First-principles data

- TiWCS (#187), V_S× (next to 6 W), 32-atom cell: GGA-PBEsol DOS near E_F (about ±0.4 eV) 0.391 states/eV per atom
- WSiC2 (#160), Al_Si, 1 in 7: GGA-PBEsol DOS near E_F (about ±0.4 eV) 0.375 states/eV per atom
- Ti3Ag(1 1 1) slab (#221), 9.3 Å film: EAM (force field) specific surface energy 1.19 J/m2
- VRuO4 (P21/c): GGA-PBE theoretical energy gap 0.00 eV
- Sc6InAlN8 (Pmmm), neutral Sc vacancy (site 1 of 3), 32-atom cell: revPBE (remark: doubtful: the moment doesn't fit the electron count, so bands are partly filled on this k-mesh) net magnetic moment of the simulation cell (spin only) 1.649 μB, largest on-site spin moment 0.280 μB
- Sb2S3 (#166), ultrathin sheet, 2 layers: PBE+D3 valence band maximum below the vacuum level 5.78 eV
- NiCu2(0 0 1) slab (#139), 15.8 Å film: GGA-PBE (remark: doubtful) DOS near E_F (about ±0.2 eV) 0.658 states/eV per atom
- Mg4SSe3 (#160), V_Se× (site 2 of 3), 32-atom cell: LDA average nearest-neighbor outward relaxation at the defect site -0.248 angstrom, largest displacement of a host atom 0.325 angstrom
- LaYNb2O8 (#5), La_Nb× (site 2 of 2), 24-atom cell: revPBE net magnetic moment of the simulation cell (spin only) 2 μB, largest on-site spin moment 0.450 μB
- Ti2SiGe(0 1 0) slab (#12), 7.3 Å film: GGA-PBEsol specific surface energy 1.81 J/m2
- Ga4SeS3 (#156), Ga_Se×, under -0.8% of biaxial strain in the (0001) plane, 32-atom cell, from the pure elements: LDA (remark: doubtful: it includes the strain energy of another functional's geometry) defect formation enthalpy ΔH_f 3.05 eV
- WMoN2 (#156), Mo_W×, under +1% of biaxial strain in the (0001) plane, 36-atom cell, from the pure elements: optB88-vdW (remark: doubtful: it includes the strain energy of another functional's geometry) defect formation enthalpy ΔH_f -0.45 eV
- AsN (#36), ultrathin sheet, 2 layers: RPBE electron affinity 3.24 eV
- Zn4S3Se(11-20) slab (#156), 7.7 Å film: PET-OMat-S (machine-learned potential) specific surface energy 0.33 J/m2
- α-Sr2CrO4(0 0 1) slab (#139), 12.7 Å film: GGA-PBEsol net spin moment 0.28 μ_B/atom
- Al5P2As3(11-20) slab (#160), 6.0 Å film: rSCAN valence band maximum below the vacuum level 5.70 eV